Crystal  Symmetry  Functional  Result  measured
rocksalt strontium monoselenide  -  PBEsol  density 4.624 g/cm³; average nearest-neighbor distance ⟨dNN⟩ 3.104 Å; lattice parameter a 6.209 Å; mean bond length between the Se site and its 6 nearest neighbours 3.104 Å  density 4.54 g/cm³, a = 6.243 Å (NaCl type, 298 K)
c-elemental silicon  -  PBEsol  density 2.323 g/cm³; average nearest-neighbor distance ⟨dNN⟩ 2.354 Å; lattice parameter a 5.436 Å; mean bond length between the Si site and its 4 nearest neighbours 2.354 Å  density 2.33 g/cm³ (bulk), a = 5.43 Å (298 K)
GePbC2  P-4m2  PBEsol  density 8.554 g/cm³; average nearest-neighbor distance ⟨dNN⟩ 2.074 Å; lattice parameter a 3.446 Å; cell parameter along the c axis 4.968 Å; mean bond length between the Pb site and its 4 nearest neighbours 2.241 Å  -
half-Heusler TiNiSn  F-43m  PBEsol  density 7.398 g/cm³; average nearest-neighbor distance ⟨dNN⟩ 2.542 Å; lattice parameter a 5.870 Å; mean bond length between the Sn site and its 4 nearest neighbours 2.542 Å  density 7.14 g/cm³ (AgAsMg type, powder, X-ray density), a = 5.941 Å (AgAsMg type, powder)